| formula | symmetry | functional | remark | result |
|---|---|---|---|---|
| LaSeH | P-6m2 | WC | - | computed E_gap 1.72 eV |
| HfSeH2 | R3m | DFT-LDA | without LO-TO splitting | highest Γ-point phonon frequency 1428 cm-1 |
| C6H8Br2N2Ni | P2/c | PBEsol+DMFT | - | largest long-lived d-shell local moment in the paramagnetic state 1.462 μB; largest unscreened (instantaneous) d-shell local moment 1.565 μB |
| AlInS2 | R-3m | PET-MAD-S 1.6 (machine-learned potential) | - | formation enthalpy -0.91 eV per atom |